CsAlS2O8 (space group P-3, #147); r2SCAN; volumetric mass density 3.33 g/cc; E_compound − E_competing phases -40 meV/atom; cohesive energy per atom 4.81 eV atom⁻¹
GdPt2BeSi (space group I4mm); r2SCAN; volumetric mass density 12.08 g/cc; E_compound − E_competing phases 50 meV/atom; cohesive energy per atom 5.78 eV atom⁻¹; total DOS at the Fermi energy 0.31 per eV per atom